Computed values

DFT-r2SCAN run on Ta₃Nb₃Sn₂ intermetallic (P4mm) finished: ΔHf = 0.0 eV/atom
DFT-r2SCAN run on V₂Ga intermetallic (P4/nmm) finished: ΔHf = -0.1 eV/atom
DFT-r2SCAN run on NO₂TaTi₂ (Pmm2) finished: ΔHf = -2.3 eV/atom
optB86b-vdW run on BaFISnTe (P4/nmm) finished: ΔHf = -1.9 eV/atom
DFT-r2SCAN run on TiCu₄In₅ intermetallic (Cmmm) finished: ΔHf = 0.0 eV/atom
DFT-r2SCAN run on Fr₂O₉Si₄ (P6₃/m) finished: ΔHf = -2.8 eV/atom
DFT-r2SCAN run on lithium cobalt hydride (LiCoH₃) (Pm-3m) finished: ΔHf = -0.2 eV/atom
DFT-r2SCAN run on chromium zirconium oxide (Cr₂ZrO₈) (Pmn2₁) finished: ΔHf = -2.3 eV/atom
DFT-r2SCAN run on scandium indium selenide (Sc₄InSe₆) (Cmcm) finished: ΔHf = -1.7 eV/atom
DFT-r2SCAN run on manganese iron germanide (Mn₄FeGe₃) (P-31m) finished: ΔHf = -0.2 eV/atom
r2SCAN+U run on A-site-ordered perovskite Cu₃Fe₄O₁₂Y finished: ΔHf = -1.6 eV/atom
r2SCAN+rVV10 run on tin tantalum niobium sulfide (Sn₃Ta₂NbS₆) (P6₃) finished: ΔHf = -1.0 eV/atom
r2SCAN+rVV10 run on Cd2Ga2Te5 (C2) finished: ΔHf = -0.4 eV/atom
r2SCAN+rVV10 run on lead tin niobium sulfide (PbSnNb₂S₄) (P-3m1) finished: ΔHf = -1.0 eV/atom
DFT-HSE06 run on indium gallium aluminum nitride (InGaAl₂N₄) (I-4) finished: ΔHf = -0.8 eV/atom
r2SCAN+rVV10 run on indium vanadium chloride (In₂V₃Cl₈) (C2/m) finished: ΔHf = -1.5 eV/atom
DFT-r2SCAN run on Ta2O5 (Pmmn) finished: ΔHf = -3.1 eV/atom [lab value: Ta2O5 (phase not stated): formation enthalpy = -2100 kJ/mol (298 K)]
r2SCAN+rVV10 run on F₄In₂O₂ (C2/m) finished: ΔHf = -2.1 eV/atom
DFT-r2SCAN run on La2Sc3O7 (C2/m) finished: ΔHf = -3.7 eV/atom
DFT-r2SCAN run on hafnium nickel antimonide (HfNiSb) (P6₃/mmc), treated as non-magnetic finished: ΔHf = -0.6 eV/atom
DFT-r2SCAN run on molybdenum nitride (Mo₃N₂) (P6₃/mcm) finished: ΔHf = -0.5 eV/atom
HSE06+D3 run on AgHgTeI (Pmma) finished: ΔHf = -0.2 eV/atom
DFT-r2SCAN run on rubidium scandium hafnium selenide (RbScHf₂Se₆) (P-31m) finished: ΔHf = -1.7 eV/atom
DFT-HSE06 run on rubidium scandium indium oxide (Rb₂ScInO₄) (P-3m1) finished: ΔHf = -2.1 eV/atom
DFT-r2SCAN run on Nd₂Ni₂In intermetallic (Immm) finished: ΔHf = -0.4 eV/atom
DFT-r2SCAN run on scandium nitride (Sc₂N) (R-3m) finished: ΔHf = -1.4 eV/atom
DFT-r2SCAN run on Ti7C6N (R-3) finished: ΔHf = -1.1 eV/atom
DFT-r2SCAN run on Ag8BeAl7O16 (R-3m) finished: ΔHf = -2.1 eV/atom
DFT-HSE06 run on Cu15Sc7Ir8O30 (C2/m) finished: ΔHf = -1.5 eV/atom
DFT-r2SCAN run on Ru₂PtGa₄ intermetallic (I4/mmm) finished: ΔHf = -0.4 eV/atom
r2SCAN+rVV10 run on Ba₄BrSbTe₂ (I4/mmm) finished: ΔHf = -2.0 eV/atom
optB86b-vdW run on CsTiTa4Ru4Rh2Sb6 (P-3m1) finished: ΔHf = -0.4 eV/atom